CuAu-type BiLi / DFT (r2SCAN) / real part of the dielectric function at 633 nm -16 / ε″(633 nm) 1.6
BaMg2Pt3 in P6/mmm / DFT (r2SCAN) / real part of the dielectric function at 633 nm -7.9 / ε″(633 nm) 13
Al4PdRhSc2 in Amm2 / DFT (r2SCAN) / real part of the dielectric function at 633 nm -3.0 / ε″(633 nm) 16
Bi6Ti6Zr in P6/mmm / DFT (r2SCAN) / real part of the dielectric function at 633 nm 4.2 / ε″(633 nm) 21